Calculated properties

crystal	space group	case	functional	remark	result	lab value
CoNiGeSi	Pm	-1% uniaxial strain along [001]	DFT-PBEsol	-	cell parameter along the c axis 5.777 Å; theoretical density 7.403 g/cm^3; average nearest-neighbor distance 2.280 Å; minimum first-shell coordination distance d_min of Ge 2.284 Å; distance from germanium to the furthest atom in its first coordination sphere 2.634 Å; mean lateral strain ε_lat 0.406 %	-
famatinite (Cu3SbS4)	-	+1.5% isotropic strain within the (100) plane	DFT-r2SCAN	-	cell parameter along the c axis 10.90 Å; theoretical density 4.674 g/cm^3; average nearest-neighbor distance 2.315 Å; minimum first-shell coordination distance d_min of S 2.294 Å; distance from sulfur to the furthest atom in its first coordination sphere 2.446 Å; εzz (z normal to the (100) plane) -1.913 %	unstrained Cu3SbS4 (famatinite, I-42m): a = 5.38, c = 10.76 Å, density = 4.635 g/cm³ (300 K)
Li2ScTaIr4	#166	-	DFT-PBE	doubtful	cell parameter along the c axis 21.35 Å	-
Nb3ZrO8	#121	+1.5% isotropic strain within the (110) plane	DFT-PBEsol	-	cell parameter along the c axis 10.27 Å	-
Ti4Co5Ni	#123	[100] axis strained uniaxially by +0.8%	DFT-PBE	-	cell parameter along the c axis 14.08 Å; theoretical density 7.105 g/cm^3; average nearest-neighbor distance 2.529 Å; minimum first-shell coordination distance d_min of Co 2.474 Å; distance from cobalt to the furthest atom in its first coordination sphere 3.026 Å; mean lateral strain ε_lat -0.306 %	-
RbLaTiO4	#107	-1.6% isotropic strain within the (100) plane	DFT-PBEsol	-	cell parameter along the c axis 16.49 Å; theoretical density 5.040 g/cm^3; average nearest-neighbor distance 2.167 Å; minimum first-shell coordination distance d_min of Ti 1.731 Å; distance from titanium to the furthest atom in its first coordination sphere 1.939 Å; εzz (z normal to the (100) plane) 0.822 %	-
Ni2B	I4/mcm	-1% biaxial strain in the (100) plane	DFT-PBE	-	cell parameter along the c axis 4.223 Å; theoretical density 8.147 g/cm^3; average nearest-neighbor distance 2.119 Å; minimum first-shell coordination distance d_min of Ni 2.122 Å; distance from nickel to the furthest atom in its first coordination sphere 2.711 Å	unstrained Ni2B (CuAl2 type, I4/mcm): a = 4.993, c = 4.249 Å; unstrained Ni2B (I4/mcm): density = 7.9 g/cm³ (298 K)
Mo3InSe3	#176	[11-20] axis strained uniaxially by -1.5%	DFT-PBE	-	cell parameter along the c axis 4.517 Å; theoretical density 6.633 g/cm^3; average nearest-neighbor distance 2.734 Å; minimum first-shell coordination distance d_min of Se 2.618 Å; distance from selenium to the furthest atom in its first coordination sphere 2.712 Å; mean lateral strain ε_lat 0.431 %	unstrained Mo3InSe3 (P63/m): a = 8.88, c = 4.49 Å